First-principles data

According to LAK on r2SCAN geometries, an H atom (neighbours Ga at 1.69 Å (which has 4 O), In at 1.91 Å (5 O); nearest O at 2.51 and 2.60 Å) at an O vacancy with one H 6.8 Å away (charge +1; as H on metal; the missing O was bonded to 2 In, 1 Ga and 1 Zn; the metals nearest to the vacant site are Zn at 1.9 Å, In at 1.9 Å, Ga at 2.3 Å, In at 2.5 Å and In at 3.4 Å) in non-crystalline In–Ga–Zn oxide with [In]:[Ga]:[Zn] = 3:2:1 (remark: such values missed their lab check, which had only other elements; a learned potential made the glass; includes a lasting rearrangement of the glass) has a ²H quadrupolar coupling constant (C_Q) of 0.071 MHz and a quadrupolar asymmetry parameter η$_Q$ of 0.14. According to HSE06 on r2SCAN geometries, an H atom (neighbours Ga at 1.55 Å (which has 3 O), Zn at 2.02 Å (4 O); nearest O at 2.69 and 2.70 Å) at interstitial H (charge -1; as H on metal; nearest metals Ga at 1.5 Å, Zn at 2.0 Å, Ga at 3.0 Å, Ga at 3.3 Å and Ga at 3.3 Å) in amorphous oxide of Ga and Zn in the atomic ratio 5:1 (remark: such values missed their lab check, which had only other elements; a learned potential made the glass; usually not the lowest form at this charge; includes a lasting rearrangement of the glass) has a ²H quadrupolar coupling constant (C_Q) of 0.079 MHz and a quadrupolar asymmetry parameter η$_Q$ of 0.18.